Simulation summary

[RPBE] Cu substituting for Al at the asymmetric 31° grain boundary (-5 -3 4)/(-3 2 1) in θ-CuAl2, lowest arrangement found, 7.25 antisite atoms per nm² (remark: not checked against measurements; may depend on the cell's size): segregation energy from a substitutional site in bulk CuAl2 (negative if bound) (mean per antisite atom) = -0.56 eV